First-principles data

Compound  Case  Theory  Remark  Isotropic hyperfine parameter a for ²⁷Al [MHz]  ²⁷Al anisotropic hyperfine constant b (A∥ = a + 2b) [MHz]
theta-Al$_{2}$O$_{3}$  Si$_\text{Al}$ defect, charge 0, spin 1/2, on the Al site with 4 O at a mean 1.77 Å, about C1 symmetry, nucleus: Al with 6 O at 1.82 to 2.01 Å, 3.28 Å from the atom with the most spin  DFT-HSE06  this charge is never the stable one; the isotropic part lacks core polarization  83.2  3.73